Simulation summary

Ni7Pt4Fe in P-1 by r²SCAN+rVV10 => total magnetic moment per atom 0.85 μB per atom
Cu2Ce2Mg(100) in P4/mbm, d_slab = 3.9 Å by HSE => total magnetic moment per atom 0.43 μB per atom
Ni2CoNaO6(010) in C2/m, d_slab = 12.5 Å by HSE12s => total magnetic moment per atom 0.13 μB per atom
Co3AuSn2 in P-3m1, (10-10) surface, 14.9 Å film by DFT-LDA => total magnetic moment per atom 0.35 μB per atom
SmLiTe2 in R-3m by GGA-PBEsol => total magnetic moment per atom 1.27 μB per atom
NiPdCo3 in R3m by GGA-PBEsol => total magnetic moment per atom 1.21 μB per atom
TiEuO3Cl(100) in C2/m, d_slab = 9.3 Å by r²SCAN => total magnetic moment per atom 1.00 μB per atom
YMnPdSi2, (100) film, about 8 Å thick, with Fe for the outermost Mn by DFT-LDA (remark: doubtful: the run may have ended in a false, metastable or unconverged electronic or spin state) => total magnetic moment per atom 0.30 μB per atom
Ni2Co5RuFe2 in Cm by r²SCAN => total magnetic moment per atom 1.58 μB per atom
Hf2ZnN, (11-20) film, about 10 Å thick (on the ordered crystal's own axes), with Mn for the outermost Zn by r²SCAN => total magnetic moment per atom 0.32 μB per atom
TiTa2Te4 in C2/m, (110) surface, 3.5 Å film by r²SCAN => total magnetic moment per atom 0.29 μB per atom
Sc2ZrCo3 in P4/mmm by r²SCAN => total magnetic moment per atom 0.24 μB per atom
Hf2CrSi2 in P4/mbm, (100) surface, 12.8 Å film by GGA-PBEsol => total magnetic moment per atom 0.24 μB per atom
Ni4Pt4Mn in I4/mmm by r²SCAN => total magnetic moment per atom 0.87 μB per atom
Zr2MnIn2S6(010) in C2/m, d_slab = 5.4 Å by AM05 (remark: not the ground state) => total magnetic moment per atom 0.35 μB per atom
Ni5PtPdCo2 in Cm by HSE12 (remark: doubtful: the cell isn't fully relaxed) => total magnetic moment per atom 1.14 μB per atom
Hf3SiN, slab model of the (110) surface, approximately 10 Å thick, indexed in the ordered unit cell, with Ti on the outermost Hf sites by GGA-PBEsol => total magnetic moment per atom 0.02 μB per atom
MnScSi(100) in P4/nmm, d_slab = 7.5 Å by HSE => total magnetic moment per atom 1.01 μB per atom
Hg3Eu in P63/mmc by GGA-PBEsol (remark: not the ground state) => total magnetic moment per atom 1.77 μB per atom
FeCo5 in P-3m1, (10-10) surface, 10.2 Å film by HSE12s (remark: doubtful: the cells may differ in a second way, such as a distortion that only some of them made, so their differences needn't come from the stated change) => total magnetic moment per atom 2.22 μB per atom
PdCo6Cu in Amm2 by r²SCAN => total magnetic moment per atom 1.46 μB per atom
CoPtCu2 in I4/mmm, (100) surface, 7.3 Å film by GGA-PBEsol => total magnetic moment per atom 0.54 μB per atom
InFeSc2(110) in P4/mmm, d_slab = 6.7 Å by DFT-LDA => total magnetic moment per atom 0.34 μB per atom
CoCuInBi in Pmc21, (110) surface, 6.4 Å film by GGA-PBEsol => total magnetic moment per atom 0.26 μB per atom
Al6CoRu3Fe2 in Amm2 by MS-PBEl => total magnetic moment per atom 0.26 μB per atom
Co2NiGe2(11-20) in P-6m2, d_slab = 3.9 Å by GGA-PBEsol (remark: not the ground state) => total magnetic moment per atom 0.43 μB per atom
manganese(II) fluorosulfate in P-3, nanosheet, 1 monolayer by HISS => total magnetic moment per atom 0.45 μB per atom
Ni2Co2Fe in P-1 by GGA-PBEsol => total magnetic moment per atom 1.40 μB per atom
β-cobalt(111), d_slab = 4.0 Å by PBEsol+SOC (remark: doubtful) => total magnetic moment per atom 1.69 μB per atom
Cd6GdLa in P-6m2 by HISS => total magnetic moment per atom 0.93 μB per atom
NiRh4Fe in Pm by r²SCAN => total magnetic moment per atom 0.96 μB per atom
CoPt2 in I41/amd, (110) surface, 5.4 Å film by GGA-PBEsol => total magnetic moment per atom 0.94 μB per atom